ordered In0.375Ga0.625Se0.625S0.375 (P3m1) (under 4 GPa) was studied in HSE06+D3(BJ), where its lowest optical phonon frequency at Γ (imaginary shown as negative) equals 21.89 cm^-1. Within rev-vdW-DF2, P3 Y2 Zr1 (I4/mmm) (+0.5% (001) biaxial strain) is found to have a mean atomic volume of 21.0 Å^3/atom.